First-principles data

Calculations on chalcopyrite cadmium germanium arsenide (+3% [110] uniaxial strain, lateral dimensions fixed) with AM05 yield a strain energy per atom of 6.689 meV atom⁻¹ and an applied uniaxial stress (σ > 0 for tension) of 2.873 GPa.